interstitial C at the Σ5(310)[001] STGB in CsCl-type NiAl, areal solute density 1.29 atoms/nm² by r2SCAN + Landauer transport (remark: this method missed its lab check on pure metals' clean boundaries) -> added area-specific resistance vs. the undoped boundary 0.144 fΩ m², specific resistance 0.718 fΩ m², mean electron reflection probability 41.8 %, area-normalized Landauer conductance 0.5823 ×10¹⁵ S/m²
interstitial O at the asymmetric 52.2° grain boundary (3 -4 0)/(2 -11 10) (Σ75) in fcc Cu, site ranked 50 of 96 from the most stable by a learned potential, 1.04 solute atoms per nm² by PBEsol + Landauer transport (remark: the same calculation in r2SCAN missed its lab check on pure metals' clean boundaries) -> added area-specific resistance vs. the undoped boundary 0.12 fΩ m², specific resistance 0.315 fΩ m², mean electron reflection probability 26.9 %, area-normalized Landauer conductance 0.8542 ×10¹⁵ S/m²
O interstitial at the asymmetric 86° (8 -9 1 5)/(4 -3 -1 -15) grain boundary in hcp Ru, site at rank 3 of 143 in descending stability according to a machine-learned interatomic potential, solute atoms per area 0.97 nm⁻² by PBEsol + Landauer transport (remark: the same calculation in r2SCAN missed its lab check on pure metals' clean boundaries) -> added area-specific resistance vs. the undoped boundary 0.017 fΩ m², specific resistance 0.832 fΩ m², mean reflection coefficient for electrons arriving from the (8 -9 1 5) grain 54.7 %, mean reflection coefficient for electrons arriving from the (4 -3 -1 -15) grain 60.5 %, area-normalized Landauer conductance 0.6920 ×10¹⁵ S/m²
interstitial C atom at the asymmetrical (3 -4 0)/(2 -11 10) boundary of a Σ75 (52.2°) bicrystal of CsCl-type RuAl, site at rank 16 of 125 in descending stability according to a machine-learned interatomic potential, solute atoms per area 0.75 nm⁻² by LAK + Landauer transport (remark: the same calculation in r2SCAN missed its lab check on pure metals' clean boundaries) -> added area-specific resistance vs. the undoped boundary 0.186 fΩ m², specific resistance 1.60 fΩ m², mean reflection coefficient for electrons arriving from the (3 -4 0) grain 68.4 %, mean reflection coefficient for electrons arriving from the (2 -11 10) grain 68.5 %, area-normalized Landauer conductance 0.4279 ×10¹⁵ S/m²
Al at the (221)[1-10] Σ9 STGB of fcc Ir, on Ir sites, solute coverage 4.51 atoms/nm² by r2SCAN + Landauer transport (remark: this method missed its lab check on pure metals' clean boundaries; may not be converged) -> added area-specific resistance vs. the undoped boundary 0.338 fΩ m², specific resistance 0.973 fΩ m², mean electron reflection probability 65.5 %, area-normalized Landauer conductance 0.6739 ×10¹⁵ S/m²
N segregated to the Σ17 (530)[001] symmetrical tilt grain boundary in body-centered cubic Mo, interstitial dopant, areal concentration 3.46×10¹⁸ m⁻² by LAK + Landauer transport (remark: the same calculation in r2SCAN missed its lab check on pure metals' clean boundaries; may not be converged) -> added area-specific resistance vs. the undoped boundary 0.101 fΩ m², specific resistance 1.04 fΩ m², mean electron reflection probability 54.5 %, area-normalized Landauer conductance 0.5258 ×10¹⁵ S/m²
interstitial H at the Σ3 (112)[1-10] symmetric tilt grain boundary in L12 Al3Sc, areal solute density 1.22 atoms/nm² by LAK + Landauer transport (remark: the same calculation in r2SCAN missed its lab check on pure metals' clean boundaries; may not be converged) -> added area-specific resistance vs. the undoped boundary 0.020 fΩ m², specific resistance 1.79 fΩ m², mean electron reflection probability 50.2 %, area-normalized Landauer conductance 0.2796 ×10¹⁵ S/m²
S substituting for Ni at the (101) twin boundary in MnP-type NiSi, 0.99 solute atoms per nm² by r2SCAN + Landauer transport (remark: this method missed its lab check on pure metals' clean boundaries; a lower structure may exist; may not be converged) -> added area-specific resistance vs. the undoped boundary -0.090 fΩ m², specific resistance 1.59 fΩ m², mean electron reflection probability 49.7 %, area-normalized Landauer conductance 0.3135 ×10¹⁵ S/m²